Compound & Case & Method & Remark & ν̃_harm [cm^-1] \\
\hline
α-cristobalite SiO2(101) with 4.9 single silanols per nm² & band of the Si-O stretch of OH bonded to Si and Zr (one mode per cell) at the reacting site after the step Zr-O-H* + HfCl4 → Zr-O-HfCl3* + HCl (earlier: ZrCl4 binds at O-H and loses Cl as HCl, then H2O replaces the grafted group's Cl with OH, releasing HCl (three times)), 1.6 nm² cell & rev-vdW-DF2 & such values missed their lab check in r2SCAN+rVV10; the product may have lower forms; less sure, as it couples to atoms that were held & 791 \\
a-InGaZnO4 surface at a coverage of 6.9 OH/nm² & band of the skeletal bend at SiH2 bonded to N and O (mixed with the skeletal bend at N bonded to two C and Si; N-Si stretch of SiH2 bonded to N and O; one mode per cell) at the reacting site before the step O-H* + O-SiH2(NEt2)* → (O)2SiH2* + HNEt2 (earlier: SiH2(NEt2)2 binds at O-H and loses NEt2 as HNEt2), slab model with a cell area of 1.2 nm² & DFT-PBEsol & such values missed their lab check in r2SCAN+rVV10; one small patch, and a learned potential made the glass & 397 \\